First-principles data

CaMgSi2O6 in the amorphous state, reaction Si-O + NH3 → Si-NH2 + H-O of one molecule with one Si-O bond, for a representative 1.68 Å bond between the Si under attack (bound to 4 O) and the leaving-group O (bound to 2 Si and 1 Mg, at 96° and 126° to the bond) by rev-vdW-DF2 on r²SCAN+rVV10 geometries (remark: the same calculation in r2SCAN+rVV10 missed its lab check on reaction energies; a learned potential made the glass; other bonds change too; the search is unsure in glasses with a metal; includes a lasting rearrangement of the glass) -> reaction energy (from the free gas and the empty glass, negative if favourable) 1.20 eV
the reaction IrCl* → Ir* + Cl* on Al/Ir-terminated IrAl(110) precovered with 6.8 Al(CH3) per nm², 1.02 nm² cell by optB88-vdW//rev-vdW-DF2 (remark: this method puts whole depositions too far uphill; the layer rearranges into a higher form than its reference, and a lower one may exist; an adsorbed state may be short-lived) -> reaction energy (each species adsorbed separately) 1.81 eV